DFT results

ordered Sc0.5Ga0.5N (C2/m, monoclinic) by DFT-PBE => lattice parameter a 10.32 angstrom, cell length b 3.116 angstrom, c 5.391 angstrom, density 5.536 g/cc, average nearest-neighbor distance 2.153 angstrom, β (conventional cell) 98.89 degrees